Computed values

[PBEsol with a finer k-mesh on r2SCAN+rVV10 geometries] a shorted capacitor of polar (Pca21) Hf0.5Zr0.5O2 (001) between W(110) electrodes, 8 cation planes thick, ordered alloy, bcc W strained to fit the film, single domain, polarization counted from cubic fluorite, with Sn in place of all the outermost cations at its top interface, at the bottom electrode (remark: the same calculation in r2SCAN+rVV10 missed its lab check; an interface reacted; includes any change in the interface's bonding): n-type Schottky barrier for P away from the electrode relative to P toward it = -0.28 eV
[r²SCAN] S diffusion along the symmetric tilt grain boundary of hcp Ru with boundary plane (11-22) and tilt axis [1-100] (remark: this method missed its lab check): migration barrier of the S_Ru–V_Ru complex in the [1-100] direction = 2.38 eV, migration barrier of the S_Ru–V_Ru complex in the [11-2-3] direction = 2.00 eV, diffusion barrier of the S interstitial or interstitialcy along [1-100] = 2.53 eV, diffusion barrier of the S interstitial or interstitialcy along [11-2-3] = 1.88 eV
[r²SCAN] hafnon (hafnium(IV) silicate), V_{O}-V_{O} associate, charge +2 (remark: such values missed their lab check; the frozen core may make Si's shifts 10 to 20% too large): initial-state chemical shift of the silicon 2p binding energy for one atom 1.1 Å from the centre of the defect, referenced to the perfect lattice = 0.81 eV
[r²SCAN] indium gallium oxide (amorphous, 1 In per 2 Ga), O atom (bonded to 1 In and 2 Ga; 2.88 Å from the defect) at interstitial H (charge -1; as H on metal; nearest metals Ga at 1.7 Å, In at 2.1 Å, Ga at 2.5 Å, Ga at 3.1 Å and Ga at 3.4 Å) (remark: not checked against measurements; a learned potential made the glass; usually not the lowest form at this charge; without the cell's charged background, about 0.2 eV higher per unit of positive charge; with the core hole its sign may differ): initial-state ΔBE(O 1s) vs. the O mean in the defect-free film = -0.13 eV, ΔE_B(O 1s, initial state) with respect to the same site in the defect-free cell = -0.08 eV
[r2SCAN+rVV10] polar orthorhombic (Pca21) Hf0.5Zr0.5O2 with Al on 6.25% of the cation sites and Ta on 6.25% of the cation sites, (001) film at 0% biaxial strain, one quasi-random Hf14Zr14Al2Ta2O64 cell, uniform polarization reversal with oxygen crossing the cation planes, through Pbcm: cell volume per cation at the saddle point = 32.33 Å³, theoretical band-gap energy (at the transition state) = 4.11 eV
[HSE06 ΔSCF] Si3N4 on Si(111), N atom (bonded to 3 Si at 1.71 to 1.76 Å; 3.9 Å from the defect's centre; 4.3 Å into the amorphous Si3N4 from the interface) at an N vacancy (charge +1; 3.6 Å into the amorphous Si3N4 from the interface) in a stack (remark: atoms' shifts narrowly missed their lab check; one small model of the interface; atoms move off their sites): N 1s binding energy shift relative to the average inside the defect-free amorphous Si3N4 = 0.80 eV
[r2SCAN+rVV10] Si(110), with one H on each top Si atom, etch step (*Si)(*SiH)2Si• + CHF3(g) → (*Si)(*SiH)2SiF + CHF2(g) (the dangling bond taking F from CHF3), 1.25 nm² cell: outward dipole moment of the cell at the TS relative to the unreacted surface = 0.17 e Å, net charge on the reacting Si atom at the transition state from Hirshfeld population analysis = 0.08 e, net charge on the reacting C atom at the transition state from Hirshfeld population analysis = 0.23 e, net charge on the reacting F atom at the transition state from Hirshfeld population analysis = -0.15 e, change in perpendicular dipole moment per cell from the starting surface to the end of the step (positive towards the vacuum, any evolved gas removed) = -0.09 e Å
[LAK on r2SCAN geometries] amorphous In-Ga-Zn-O (In:Ga:Zn = 10:1:1), O atom (bonded to 3 In and 1 Ga at 2.06 to 2.31 Å), defect-free, quenched sample 7 (remark: such values missed their lab check; a learned potential made the glass): ¹⁷O NMR quadrupolar coupling parameter C_Q = 1.64 MHz
[HSE06] ZB gallium monoarsenide, Si_{As}-Si_{As} associate, in its lowest form at each charge: ΔE_f (q = 0) at a hydrostatic volume change ΔV/V_0 = -1.5% = -12 meV, ΔE_f (q = 0) at a hydrostatic volume change ΔV/V_0 = +1.5% = 9 meV, formation energy relative to the unstrained crystal at -2% biaxial strain in the (001) plane, most stable orientation, defect charge 0 = -194 meV, formation energy relative to the unstrained crystal at +2% biaxial strain in the (001) plane, most stable orientation, defect charge 0 = -96 meV, ΔE_form (-1% strain, uniaxial stress ∥ [110], q = 0, most stable orientation) = -118 meV, ΔE_form (+1% strain, uniaxial stress ∥ [110], q = 0, most stable orientation) = -31 meV
[r2SCAN+rVV10 on rescaled r2SCAN geometries] Ta2AlC (P63/mmc), B trapped at a vacancy of C, B next to 6 Ta, including the vacancy's formation, B taken from B2H6 with release of H2, removed C referred to the pure element (remark: not checked against measurements): solution energy E_sol excluding zero-point energy = 0.16 eV, ZPE-corrected solution energy (ZPE from r2SCAN) = -0.15 eV
[binary-encounter-Bethe (BEB) theory on G0W0 levels//ωB97X-D3(BJ)] gaseous ScCl2(OtBu), name: (tert-butoxo)dichloroscandium (remark: not checked against measurements): total ionisation cross section σ_ion for 12 eV electrons = 0.351 Å², total ionisation cross section σ_ion for 15 eV electrons = 3.08 Å², total ionisation cross section σ_ion for 20 eV electrons = 8.52 Å², total ionisation cross section σ_ion for 30 eV electrons = 16.0 Å², total ionisation cross section σ_ion for 50 eV electrons = 22.1 Å², total ionisation cross section σ_ion for 70 eV electrons = 23.4 Å²
[B3LYP-D4/C-PCM] first transition state in the aqueous cleavage of the Si-H bond of Si(OH)-H on an edge of a ten-atom cage cut from silicon and capped with H, as on a (100) face (a cluster model of silicon) by OH⁻ with N(CH3)4⁺, 3 further explicit waters, etchant at 1 mol/L, its parts already together, associative path; at this point: Si-O forms: Si–H distance to the leaving group = 1.510 Å, absolute value of the imaginary frequency = 78 1/cm, bond-forming Si–O distance = 2.542 Å, attack angle relative to the bond to the leaving group = 171 degrees